Calculated properties

Compound, Case, Method, Remark, Result
tetragonal (P4mm) BaTiO₃(001) sandwiched between short-circuited Au(001) electrodes, "16 cation planes thick, ending in TiO2 below and BaO above, fcc Au strained to fit the film, abrupt single-domain model, polarized toward the top interface, reached by spontaneous reversal from the opposite polarity, planes counted from the interface that the polarization points away from", r2SCAN+rVV10, not checked against measurements, average Bader charge of the cations in cation plane 13 2.29 e; average Bader charge of the cations in cation plane 14 1.57 e; average Bader charge of the cations in cation plane 15 2.28 e; average Bader charge of the cations in cation plane 16 1.56 e
a shorted capacitor of tetragonal (P4mm) BaTiO3 (001) between TiN(001) electrodes, "16 cation planes thick, ending in TiO2 below and BaO above, rock-salt TiN strained to fit the film, abrupt single-domain model, polarized toward the top interface, planes counted from the interface that the polarization points away from", r2SCAN+rVV10, not checked against measurements; the electrode is strained by up to 6.1%, average Bader charge of the cations in cation plane 13 2.29 e; average Bader charge of the cations in cation plane 14 1.56 e; average Bader charge of the cations in cation plane 15 2.26 e; average Bader charge of the cations in cation plane 16 1.53 e
tetragonal (P4mm) BaTiO₃(001) sandwiched between short-circuited Fe(001) electrodes, "17 cation planes thick, ending in TiO2, bcc Fe strained to fit the film, abrupt single-domain model, planes counted from the interface that the polarization points away from", r2SCAN+rVV10, not checked against measurements, average Bader charge of the cations in cation plane 13 2.29 e; average Bader charge of the cations in cation plane 14 1.56 e; average Bader charge of the cations in cation plane 15 2.28 e; average Bader charge of the cations in cation plane 16 1.57 e; average Bader charge of the cations in cation plane 17 1.94 e
a shorted capacitor of tetragonal (P4mm) KNbO3 (001) between Au(001) electrodes, "17 cation planes thick, ending in KO, fcc Au strained to fit the film, abrupt single-domain model, planes counted from the interface that the polarization points away from", r2SCAN+rVV10, not checked against measurements, average Bader charge of the cations in cation plane 13 0.83 e; average Bader charge of the cations in cation plane 14 2.86 e; average Bader charge of the cations in cation plane 15 0.83 e; average Bader charge of the cations in cation plane 16 2.84 e; average Bader charge of the cations in cation plane 17 0.82 e
MFM capacitor of tetragonal (P4mm) PbTiO₃ (001) with its TiN(001) top and bottom electrodes shorted, "16 cation planes thick, ending in TiO2 below and PbO above, rock-salt TiN strained to fit the film, abrupt single-domain model, polarized away from the top interface, planes counted from the interface that the polarization points away from", r2SCAN+rVV10, not checked against measurements; the electrode is strained by up to 8.1%, average Bader charge of the cations in cation plane 13 1.42 e; average Bader charge of the cations in cation plane 14 2.26 e; average Bader charge of the cations in cation plane 15 1.44 e; average Bader charge of the cations in cation plane 16 1.96 e
MFM capacitor of tetragonal (P4mm) KNbO₃ (001) with its VN(001) top and bottom electrodes shorted, "17 cation planes thick, ending in NbO2, rock-salt VN strained to fit the film, abrupt single-domain model, planes counted from the interface that the polarization points away from", r2SCAN+rVV10, not checked against measurements, average Bader charge of the cations in cation plane 13 2.84 e; average Bader charge of the cations in cation plane 14 0.83 e; average Bader charge of the cations in cation plane 15 2.83 e; average Bader charge of the cations in cation plane 16 0.83 e; average Bader charge of the cations in cation plane 17 2.44 e
tetragonal (P4mm) PbZr₀.₅Ti₀.₅O₃(001) sandwiched between short-circuited Cu(001) electrodes, "17 cation planes thick, ending in PbO, ordered alloy, fcc Cu strained to fit the film, single domain, planes counted from the interface that the polarization points away from", r2SCAN+rVV10, not checked against measurements; an interface reacted, average Bader charge of the cations in cation plane 13 1.40 e; average Bader charge of the cations in cation plane 14 2.46 e; average Bader charge of the cations in cation plane 15 1.40 e; average Bader charge of the cations in cation plane 16 2.47 e; average Bader charge of the cations in cation plane 17 0.95 e
tetragonal (P4mm) BaTiO₃(001) sandwiched between short-circuited Pt(001) electrodes, "16 cation planes thick, ending in TiO2 below and BaO above, fcc Pt strained to fit the film, abrupt single-domain model, polarized toward the top interface, planes counted from the interface that the polarization points away from", r2SCAN+rVV10, not checked against measurements, average Bader charge of the cations in cation plane 13 2.28 e; average Bader charge of the cations in cation plane 14 1.57 e; average Bader charge of the cations in cation plane 15 2.27 e; average Bader charge of the cations in cation plane 16 1.55 e